Computed values

crystal  space group  case  functional  result
K$_4$Cl$_3$Br  R$\bar{3}$m  under biaxial strain of +1% in the (0001) plane  DFT-PBEsol  m$_h$* (harmonic average over directions) 2.192 mₑ; strain energy E$_s$ 0.483 meV/atom; mean in-plane stress (negative in compression) 0.243 GPa
NiSi2  Fm-3m  +3% biaxial strain in the (110) plane  RPBE  electronic DOS in a window of about ±0.2 eV centered on the Fermi energy 0.316 states/eV per atom; average Fermi velocity 6.323 10⁵ m/s
SnTiBa$_2$Se$_6$  P4/mmm  -  DFT-PBEsol  mass per unit volume 5.556 g cm⁻³; mean nearest-neighbour distance 2.747 Å; a 5.138 Å; c 10.36 Å; mean bond length between the Ti site and its 6 nearest neighbours 2.536 Å
YSc2N3  C2/m  +3% biaxial strain in the (100) plane  DFT-r2SCAN  mean in-plane stress (negative in compression) 12.15 GPa